Crystal; Symmetry; Theory; Remark; Enthalpy of formation [eV/atom]
Al₂TeSe; R3m, #160; MACE-MPA-0+D3(BJ) (machine-learned potential); -; -0.45
Ti₂CrFe; Fm3̄m, #225; PBEsol; -; -0.17
SrAgSi₃; I4mm, #107; PBEsol; -; -0.28
Al₃GaGeSb₂Te; Cm, #8; WC; doubtful: it includes the strain energy of another functional's geometry; -0.15